In6PAs5 (P1), neutral As vacancy (site 2 of 5), 24-atom cell / r2SCAN (remark: doubtful: the moment doesn't fit the electron count, so bands are partly filled on this k-mesh) / net spin magnetisation per cell 0.664 μ_B / largest on-site spin moment 0.110 μ_B
ordered Ge₂.₅Si₀.₅N₄ (I4̄), Ga-on-Ge substitution (site 1 of 2), 1 out of 10 / PBE / net spin magnetisation per cell 1 μ_B / largest on-site spin moment 0.103 μ_B
wurtzite zinc telluride (P6₃mc), neutral Zn monovacancy, (0001)-oriented, in-plane biaxial strain of +1%, supercell size 36 atoms / PBE (remark: doubtful) / net spin magnetisation per cell 0.492 μ_B / largest on-site spin moment 0.044 μ_B
antifluorite Li2S (Fm-3m), Zn substituting for Li, 1 in 32 / LDA+U / net spin magnetisation per cell 0.998 μ_B / largest on-site spin moment 0.246 μ_B
ordered WS₁.₅Se₀.₅ (Pmn2₁), Bi-on-Se substitution, 1 out of 4 / PBE0 (remark: doubtful) / net spin magnetisation per cell 0.000 μ_B / largest on-site spin moment 0.000 μ_B
PdNi (R-3m), Al substituting for Ni, 25% Al / RPBE / net spin magnetisation per cell 2.007 μ_B / largest on-site spin moment 0.595 μ_B
HfWO₅ (Pmma), neutral O self-interstitial, 28-atom supercell / PBEsol (remark: doubtful) / net spin magnetisation per cell 0.167 μ_B / largest on-site spin moment 0.086 μ_B
chromium trioxide (Ama2), neutral O monovacancy (site 3 of 3), 32-atom supercell / r2SCAN / net spin magnetisation per cell 2 μ_B / largest on-site spin moment 0.673 μ_B
ordered Mg₀.₅Zn₀.₅O (P3m1), Cu-on-Mg substitution, 1 out of 9 / PBEsol / net spin magnetisation per cell 1 μ_B / largest on-site spin moment 0.576 μ_B
Na₂Mn₂AsSb (P4mm), Pb-on-As substitution, 1 out of 4 / PBEsol (remark: doubtful) / net spin magnetisation per cell 0.187 μ_B / largest on-site spin moment 3.447 μ_B
CuIn₂O₄ (Fd3̄m), neutral In self-interstitial, 28-atom supercell / PBE / net spin magnetisation per cell 1 μ_B / largest on-site spin moment 0.380 μ_B
Fe₅Rh₄Co (P4/m), Pt-on-Fe substitution (8-fold site), x_Pt = 20% / PBE / net spin magnetisation per cell 17.41 μ_B / largest on-site spin moment 3.043 μ_B
ordered Zr₀.₂₅Ti₀.₇₅O₂ (C222), neutral O monovacancy (site 2 of 3), 36-atom supercell / PBE (remark: doubtful: the moment doesn't fit the electron count, so bands are partly filled on this k-mesh) / net spin magnetisation per cell 1.335 μ_B / largest on-site spin moment 0.165 μ_B
GeSi₂ (P3m1), P-on-Si substitution (next to 4 Si), 1 out of 16 / r2SCAN (remark: doubtful: the moment doesn't fit the electron count, so bands are partly filled on this k-mesh) / net spin magnetisation per cell 0.558 μ_B / largest on-site spin moment 0.036 μ_B
Ni₂₀B₆Sn₃ (Fm3̄m), neutral Ni monovacancy (3-fold site), 29-atom supercell / WC (remark: doubtful) / net spin magnetisation per cell 0.000 μ_B
magnesium orthogermanate (P3̄m1), neutral Mg monovacancy (site 2 of 2), 28-atom supercell / PBE / net spin magnetisation per cell 2 μ_B / largest on-site spin moment 0.274 μ_B
MgCoGeO₄ (Imma), In-on-Mg substitution, 1 out of 4 / PBEsol (remark: doubtful) / net spin magnetisation per cell 0.001 μ_B / largest on-site spin moment 2.241 μ_B
Mg₃NF₃ (Pm3̄m), neutral F monovacancy, 28-atom supercell / AM05 / net spin magnetisation per cell 0.999 μ_B / largest on-site spin moment 0.031 μ_B
ordered Ge₀.₂₅Si₀.₇₅O₂ (Cmmm), neutral Si monovacancy (site 1 of 2), 24-atom supercell / PBE (remark: doubtful: the moment doesn't fit the electron count, so bands are partly filled on this k-mesh) / net spin magnetisation per cell 3.656 μ_B / largest on-site spin moment 0.415 μ_B
Ba₄Nb₂O₉ (P6₃/m), neutral Ba monovacancy (site 3 of 3), 30-atom supercell / PBE / net spin magnetisation per cell 2 μ_B / largest on-site spin moment 0.227 μ_B
Ge₂As₂Te₅ (P3̄m1), B-on-Ge substitution, 1 out of 8 / rev-vdW-DF2 (remark: doubtful: the moment doesn't fit the electron count, so bands are partly filled on this k-mesh) / net spin magnetisation per cell 0.563 μ_B / largest on-site spin moment 0.070 μ_B
ordered SnS₀.₅Se₁.₅ (P2/m), P-on-S substitution, 1 out of 4 / r2SCAN+D3(BJ) / net spin magnetisation per cell 1.001 μ_B / largest on-site spin moment 0.291 μ_B
PbSn₄Se₅ (I4/mmm), As-on-Se substitution (next to 4 Pb and 2 Sn), x_As = 20% / r2SCAN (remark: doubtful) / net spin magnetisation per cell 0.000 μ_B / largest on-site spin moment 0.000 μ_B
InGa₂Al₃Te₆, Cd-on-Ga substitution in a sheet, 1 out of 6 / PBE (remark: doubtful) / net spin magnetisation per cell 0.996 μ_B
cesium aluminate (Fd3̄m), neutral Al monovacancy, 32-atom supercell / PBE (remark: doubtful) / net spin magnetisation per cell 3 μ_B
Zn₆SSe₅ (P3m1), neutral Zn self-interstitial, 48-atom supercell / PBE+D3(BJ) (remark: doubtful) / net spin magnetisation per cell 0.000 μ_B
Na₄AgCl₅ (C2/m), S-on-Cl substitution (site 3 of 3), 1 out of 15 / r2SCAN / net spin magnetisation per cell 0.999 μ_B / largest on-site spin moment 0.229 μ_B
CdHg₂SeTe₂ (P3m1), neutral Hg monovacancy (next to 1 Se and 3 Te), 24-atom supercell / PBE (remark: doubtful: the moment doesn't fit the electron count, so bands are partly filled on this k-mesh) / net spin magnetisation per cell 0.591 μ_B / largest on-site spin moment 0.095 μ_B
Hf₂GeSiO₈ (C2), Ta-on-Hf substitution (site 2 of 2), 1 out of 4 / mBJ / net spin magnetisation per cell 1 μ_B / largest on-site spin moment 0.845 μ_B
InAlPSb (R3m), neutral In monovacancy, 28-atom supercell / LDA (remark: doubtful) / net spin magnetisation per cell 1.004 μ_B
Nb₂HfO₆ (P4₂/mnm), neutral Nb monovacancy, 36-atom supercell / PBEsol (remark: doubtful) / net spin magnetisation per cell 0.027 μ_B / largest on-site spin moment 0.009 μ_B
FePCl (Pmn2₁), S-on-Cl substitution, x_S = 12.5% / RPBE / net spin magnetisation per cell 1 μ_B / largest on-site spin moment 0.606 μ_B